Simulation summary

When tetragonal yttrium copper oxide (YCu3O6) (I4_1/a) is calculated with DFT (r2SCAN), the V/N is 11 Å3/atom. We ran PET-MAD, harmonic, on a structure that the potential relaxed and DFT didn't on orthorhombic SnRuSi2As5 (Pca2_1) and found that its frequency of the softest zone-centre optic mode with a machine-learning interatomic potential (negative when imaginary) is 21 cm^-1, its highest Γ-point phonon frequency without LO-TO splitting (machine-learning potential) is 431 cm^-1, its lowest phonon frequency at cell-doubling wavevectors from a machine-learning potential (negative if imaginary) is 10 cm^-1, its largest imaginary phonon frequency from a machine-learning potential (given as negative, 0 if none) is 0 cm^-1, its highest phonon wavenumber calculated with a machine-learning force field is 431 cm^-1 and its average phonon frequency from a machine-learning interatomic potential is 204 cm^-1. When monoclinic La-Mn-Bi compound LaMnBi (P2_1/m) is calculated with r²SCAN+rVV10, the net spin moment is 0.0 μB/atom. When rhombohedral aluminum boride (Al6B) (R-3) is calculated with DFT (r2SCAN), the heat of formation is 0.2 eV per atom. We ran DFT (r2SCAN) on orthorhombic yttrium aluminum nitride (YAl2N3) (Cmc2_1) and found that its bulk modulus B_0 is 176 GPa. We ran r²SCAN+U on monoclinic TiNiSiO5 (P2_1/c) and found that its heat of formation is -2.7 eV per atom. When monoclinic La-Co-Ru compound La4Co5Ru (C2/m) is calculated with DFT (r2SCAN), the G is 16 GPa and the elastic modulus is 44 GPa. When monoclinic scandium germanide (Sc6Ge) (P2_1) (ISPIN = 1) is calculated with DFT (r2SCAN), the ρ_calc is 3.50 g/cc, the cohesive energy E_c is 4.28 eV per atom and the DOS at E_F is 1.209 per eV per atom. When tetragonal beryllium manganese oxide (BeMn3O4) (I-42m) is calculated with r²SCAN+U, the formation energy with respect to competing phases is 58 meV atom⁻¹. When triclinic PON (P1) is calculated with DFT (r2SCAN), the bulk modulus B_0 is 59 GPa. Experiment gives PON (cristobalite-type, I-42d) a bulk modulus of 80 GPa (298 K, rough Birch-Murnaghan fit to all P-V data, including above the 12-20 GPa transition, synchrotron X-ray diffraction compression). We ran r²SCAN+U+rVV10 on monoclinic MnFeO3H (P2_1/m) and found that its heat of formation is -1.6 eV per atom. When rhombohedral CsMgB3F12 (R3c) is calculated with G0W0 from r²SCAN, before the exciton, the computed fundamental gap from G0W0 without electron–hole interaction is 13.50 eV. We ran DFT (r2SCAN) on triclinic Be2Sb2O7 (P-1) and found that its heat of formation is -1.9 eV per atom. We ran hybrid DFT (HSE06) on tetragonal Cs-Au-Sn compound Cs2AuSn (I-4c2) and found that its computed bandgap energy is 1.3 eV. We ran DFT (r2SCAN) on orthorhombic Na-Pd-Zn compound NaPdZn (Cmcm) and found that its net spin moment is 0.0 μB/atom. We ran a study of an altermagnet's splitting in HSE06 (with r²SCAN+U's k-mesh correction) on ZnMnF4 (I41md) (remark: from a coarse k-mesh) and found that its average altermagnetic spin splitting (HSE06) is 0.064 eV. We ran DFT (r2SCAN) on trigonal Ti-Fe-Zn compound TiFeZn (P3m1) and found that its G is 68 GPa and its elastic modulus is 173 GPa. When tetragonal vanadium chromium boride (V4CrB4) (I4/mmm) is calculated with DFT (r2SCAN), the V/N is 9 Å3/atom. When orthorhombic barium tin ruthenium oxide (BaSnRuO5) (Pbam) is calculated with DFT (r2SCAN), the maximum on-site magnetic moment is 1.97 μ_B, the magnetisation μ_0M is 0.00 T and the FM stabilisation energy against the most favourable competing order is -189 meV per magnetic atom. When monoclinic indium aluminum telluride (In2AlTe3) (C2/m) is calculated with r²SCAN+rVV10, the net spin moment is 0.0 μB/atom. We ran DFT (r2SCAN) on rhombohedral zinc tantalum nitride (ZnTa2N4) (R-3) and found that its heat of formation is -0.9 eV per atom. When triclinic IrSiO4 (P1) is calculated with DFT (r2SCAN), the ρ_calc is 6.71 g/cc, the formation energy with respect to competing phases is 79 meV atom⁻¹, the cohesive energy E_c is 5.76 eV per atom and the DOS at E_F is 0.21 per eV per atom. When a (100)-oriented tetragonal ScFe2SrAsO3 surface (I4mm) is calculated with DFT (r2SCAN), the surface energy σ is 0.8 J/m². When orthorhombic TlRb2CsAt4 (Pmm2) is calculated with r²SCAN+rVV10, the heat of formation is -1.3 eV per atom. When orthorhombic nickel niobium silicide (Ni2NbSi) (Pmn2_1) is calculated with DFT (r2SCAN), the heat of formation is -0.6 eV per atom. When cubic V-Mn-Co compound V3MnCo4 (Im-3m) is calculated with r²SCAN+rVV10, the maximum on-site magnetic moment is 3.16 μ_B, the magnetisation μ_0M is 1.20 T, the abs(P(E_F)) is 69 % and the FM stabilisation energy against the most favourable competing order is 79 meV per magnetic atom. When KTcO(AsO4) (Pna21) is calculated with hybrid DFT (HSE06), the computed bandgap energy is 2.6 eV. We ran r²SCAN+rVV10 on triclinic GeSbBr8 (P-1) and found that its ρ_calc is 4.04 g/cc, its formation energy with respect to competing phases is 14 meV atom⁻¹ and its cohesive energy E_c is 2.46 eV per atom. When tetragonal manganese aluminum tin germanide (Mn4AlSnGe) (P4/nmm) is calculated with DFT (r2SCAN), the heat of formation is -0.1 eV per atom. When a (201)-oriented orthorhombic Nb-V-Au-Hg compound Nb2V10Au3Hg surface (Pmmm) is calculated with DFT (PBEsol), the surface energy σ is 2.3 J/m². When trigonal strontium zinc oxide (Sr4ZnO5) (P-3m1) is calculated with DFT (r2SCAN), the heat of formation is -2.6 eV per atom. We ran DFT (r2SCAN) on Hf7SiO16 (P1) and found that its heat of formation is -3.6 eV per atom.